DFT results

RPBE on r²SCAN geometries run on RuSi (Pm-3m), substitutional Sn on the Si site, rich limits set by the pure elements or spontaneous vacancies, ignoring other compounds (remark: not checked against measurements) finished: solution energy of Sn under Ru-rich conditions, relative to bulk Sn = 1.77 eV, solution energy of Sn under Si-rich conditions, relative to bulk Sn = 2.24 eV
r2SCAN run on W substituting for Mo at the (114)[1-10] symmetric tilt grain boundary in C11b MoSi2, most stable site, one solute atom per 0.81 nm² finished: minimum W-Si distance from the solute = 2.53 angstrom, minimum W-Mo distance from the solute = 3.11 angstrom, Bader charge on the W solute atom = 0.20 e, magnetic moment of the W solute (Hirshfeld) = 0.00 Bohr magnetons, site volume of the W solute from Voronoi tessellation = 14.3 Å^3
HSE06 run on Si dangling bond (backed by two O and one Si) with added CH3 near the interface of SiO2 on Si(001) (model 2), 0.9 Å into the amorphous SiO2 from interface 1 (remark: one site in one model; shallow levels aren't counted; a lower structure may be missing; its depth differs with its charge) finished: equilibrium charge state for any Fermi level position in the Si gap = 0.00 e
HSE06 on r²SCAN geometries run on a-InGaZnO4 (cooling rate 270 K/ps), In atom (bonded to 6 O; 3.76 Å from the defect) (the higher in coupling of 2 such) at an O vacancy with one H 4.6 Å away (charge +1; as H on metal; the missing O was bonded to 1 In and 3 Zn; the metals nearest to the vacant site are Zn at 1.9 Å, Zn at 2.3 Å, In at 2.6 Å, Zn at 2.9 Å and Ga at 3.2 Å) (remark: such values missed their lab check, which had only other elements; a learned potential made the glass; includes a lasting rearrangement of the glass) finished: ¹¹⁵In C_Q = -104 MHz
r²SCAN on HSE06 geometries run on α-Al2O3 (R-3c), Y on Al's site next to interstitial O, charge +2, spin 1, about C1 symmetry, nucleus: O with 3 Al at 1.88 to 2.00 Å and 1 O at 2.16 Å, with the most spin finished: ¹⁷O NQCC = -9.70 MHz, integrated spin magnetization in the atom's Voronoi volume = 0.608 electrons
r²SCAN on r²SCAN+rVV10 geometries run on clean C54 TiSi2(001) surface, C atom (bonded to 2 H, N and C; one of 6 alike) of intact adsorbed Ta(NtBu)(NEt2)3, coverage 0.64 per nm² (remark: the thin slab distorts; the surface is metastable, as it has a lower form; partly dissociated, with a bond stretched by over 18%; at best metastable, as a reacted form is lower; a bond of the surface opens) finished: Q_Bader of C (ground state) = 0.34 e, final-state Bader charge of C, including the core-hole charge = -0.76 e, Bader electrons gained by the adsorbate upon core-hole creation (overestimates the charge transfer) = 0.55, spread of the C 1s initial-state shifts across like atoms (highest minus lowest) = 0.24 eV
ωB97X-D3(BJ) run on ligand-exchange pathway from Zr(CH3)2F2 + Al(CH3)3 to Zr(CH3)3F + Al(CH3)2F in the gas phase finished: length of the reacting Zr–F bond in the first reactant = 1.91 angstrom, Mayer bond order (MBO) of the reactive Zr–F bond in the first reactant = 0.91, Hirshfeld charge q_Zr in reactant 1 = 0.88 e, R_Al–C (reacting bond in reactant 2) = 1.96 angstrom, Mayer bond order of the second reactant's reacting aluminum–carbon bond = 1.05, q(Al) (Hirshfeld, second reactant) = 0.59 e
harmonic transition-state theory on optB88-vdW//rev-vdW-DF2 run on reaction HCOOH* → HCO* + OH* on Ru(10-15) precovered with 1.2 dmpd per nm², 1.69 nm² cell, dmpd: 2,4-dimethylpentadienyl (remark: the same calculation in rev-vdW-DF2 missed its lab check on clean surfaces' barriers; any barrier to entering the layer is left out) finished: log10 γ (reaction probability per gas-phase collision with the surface, no blocking by the layer, 300 °C) = 0.0